{"compound": "gas-phase dissociative ionization e⁻ + CH2=C=CH2 → CH2C≡CH⁺ + H + 2 e⁻", "system": "parent molecule: allene", "method": "PBE0-D3(BJ)//ωB97X-D3(BJ)", "thermochemical threshold energy at 0 K [eV]": 12.54}
{"compound": "PbZrO3", "space_group": "Pbam", "system": "substitutional Sr impurity at the Pb site (Sr(Pb)), Wyckoff 4h site, 8 O neighbours at 2.73 Å on average, chemical potentials of the pure elements", "method": "r2SCAN with HSE06 band edges", "remark": "not checked against measurements", "formation energy with Fermi level in mid gap [eV]": -4.36, "most stable charge with Fermi level in mid gap [e]": 0.00}